Calculated properties

At the DFT-r2SCAN level, a (151)-oriented orthorhombic La-Sn compound La$_3$Sn$_7$ surface (Cmmm) (LaSn termination above 2 Sn, LaSn and 2 Sn) shows an outer atoms move out from slab middle (Sn) of -0.34 Å and an outer atoms move out from slab middle (La) of -0.21 Å.
According to r2SCAN+rVV10, a (001)-oriented surface of monoclinic Tl$_2$CO$_3$ (thallium(I) carbonate) (C2/m) (O termination above Tl) has an outer atoms move out from slab middle (O) of -0.24 Å.
At the DFT-r2SCAN level, a (0001)-oriented 4H-germanium surface (Ge termination above Ge, pattern: 1 of 2 that end so) shows an outer atoms move out from slab middle (Ge) of -0.03 Å.
According to DFT-r2SCAN, a (110)-oriented L21 UAu$_2$In surface (UAu$_2$In termination above UAu$_2$In) has an outer atoms move out from slab middle (Au) of 0.04 Å, an outer atoms move out from slab middle (In) of 0.00 Å and an outer atoms move out from slab middle (U) of -0.02 Å.
At the DFT-r2SCAN level, the (10-10) surface of Ba6PtRu2O12Cl2 (P-3m1) (ending in Ba3OCl over O) shows an outer atoms move out from slab middle (O) of 0.06 Å and an outer atoms move out from slab middle (Cl) of -0.25 Å.
According to DFT-r2SCAN, a (11-20)-oriented hexagonal La$_3$CuSiS$_7$ surface (P6$_3$) (half a layer of Cu$_2$Si$_2$S$_2$ termination above 2 S) has an outer atoms move out from slab middle (Cu) of -0.33 Å, an outer atoms move out from slab middle (Si) of -0.70 Å and an outer atoms move out from slab middle (S) of -0.09 Å.
At the DFT-r2SCAN level, the (110) surface of zinc-blende AlP (F-43m) (ending in AlP over AlP) shows an outer atoms move out from slab middle (Al) of -0.44 Å and an outer atoms move out from slab middle (P) of 0.16 Å.
At the DFT-r2SCAN level, the (01-12) surface of AuGaO2 (R-3m) (ending in O over AuGa) shows an outer atoms move out from slab middle (O) of -0.05 Å.
According to DFT-r2SCAN, the (110) surface of YZr4N4 (I4/m) (ending in half a plane of Y over ZrN) has an outer atoms move out from slab middle (Y) of 0.04 Å.
According to DFT-r2SCAN, the (001) surface of TaRhP (Pnma) (ending in Ta over P) has an outer atoms move out from slab middle (Ta) of -0.20 Å.
According to r2SCAN+rVV10, a (110)-oriented orthorhombic rubidium selenide Rb$_2$Se$_3$ surface (Cmc2$_1$) (Rb termination above Se and Se) has an outer atoms move out from slab middle (Rb) of -0.12 Å.
At the DFT-r2SCAN level, the (10-10) surface of NiAs-type BaO (P63/mmc) (ending in Ba over 2 O) shows an outer atoms move out from slab middle (Ba) of -0.20 Å.
At the r2SCAN+U level, a (100)-oriented triclinic K$_2$Ni(H$_2$P$_2$O$_7$)$_2$·2H$_2$O surface (P-1) (H (out of HO) termination above O (out of HO) and K) shows an outer atoms move out from slab middle (H) of -1.09 Å.
According to DFT-r2SCAN, a (001)-oriented tetragonal potassium tetrahydroborate surface (2 H termination above KB) has an outer atoms move out from slab middle (H) of 0.01 Å.
According to DFT-r2SCAN, a (001)-oriented tetragonal titanium arsenide Ti$_3$As surface (P4$_2$/n) (Ti (out of TiAs) termination above As (out of TiAs) and Ti) has an outer atoms move out from slab middle (Ti) of -0.31 Å.
According to DFT-r2SCAN, a (110)-oriented surface of monoclinic KInP$_2$O$_7$ (potassium indium diphosphate) (P2$_1$/c) (O termination above half a layer of K$_2$O$_2$ and K) has an outer atoms move out from slab middle (O) of 0.03 Å.